DFT results

amorphous SiO2 functionalized with Si-CH3 at 4.1 groups per nm², etch step (*O)2Si(CH3)2 + HF(g) → (*O)2SiF(CH3) + CH4(g) (HF replacing CH3), at the Si that starts bonded to O at 1.64, O at 1.65, C at 1.84 and C at 1.85 Å, whose 1.84 Å bond breaks, 1.45 nm² cell
functional: HSE06-D3(BJ)//r2SCAN+rVV10
remark: one patch of a glass that a learned potential made; one site of one small amorphous model
computed electronic band gap of the thin slab prior to the step, with surface states included: 6.96 eV
slab HOMO energy vs. vacuum before the reaction step: -7.94 eV
energy of the lowest unoccupied state of the initial slab, referenced to vacuum: -0.98 eV
computed gap between the highest occupied and lowest unoccupied levels of the thin slab at the TS, including surface states: 7.33 eV

Br/Si(100)-(2×1) with Br-Si-Si-Br dimers, etch step (*Si)2(*SiBr)SiBr + HF(g) → (*Si)2(*SiBr)SiF + HBr(g) (HF replacing Br), 1.18 nm² cell
functional: HSE06-D3(BJ)//r2SCAN+rVV10
remark: its k-points omit Γ, so the gap may be too wide
computed electronic band gap of the thin slab prior to the step, with surface states included: 1.93 eV
slab HOMO energy vs. vacuum before the reaction step: -6.26 eV
energy of the lowest unoccupied state of the initial slab, referenced to vacuum: -4.33 eV
computed gap between the highest occupied and lowest unoccupied levels of the thin slab at the TS, including surface states: 1.92 eV
computed thin-slab band gap including surface states after the reaction step and removal of any gaseous product: 1.93 eV
slab HOMO energy vs. vacuum after reaction, with any gas-phase product removed: -6.35 eV